Computed values

[mBEEF] YNbN₂ [P6₃/mmc, #194], +4.5% (0001) biaxial strain: strain energy = 72.67 meV per atom, average of the two in-plane principal stresses (tension taken as positive) = 20.52 GPa
[DFT (PBEsol)] Zr₂VCr [R3̄m, #166]: bulk modulus B0 = 109 GPa